When AlBPSb [Pm, no. 6] (-2% biaxial strain parallel to (001)) is calculated with hybrid DFT (HSE06) (remark: doubtful: the k-mesh, or the interpolation on it, may be too coarse), the density of states N(E) averaged over approximately EF ± 0.2 eV is 0.106 states/eV per atom.

We ran DFT-PBEsol on CaSn2Bi2 [P63/mmc] (remark: without LO-TO splitting) and found that its highest optical phonon frequency at Γ is 157 cm^-1.

We ran hybrid DFT (HSE06) on Mo3W3Si2 [R32] (-1% biaxial strain in the (0001) plane) and found that its E(ε) − E(0) is 4.589 meV per atom and its ⟨σ∥⟩ (tension positive) is -5.141 GPa.

When magnesium scandium nitride (Mg₂ScN) [R3̄m, no. 166] (in the Mg₂InN lattice) is calculated with DFT (r2SCAN), the average nearest-neighbor distance ⟨dNN⟩ is 2.394 Å and the ⟨dNN⟩ (Sc site, 12-fold coordination) is 3.271 Å.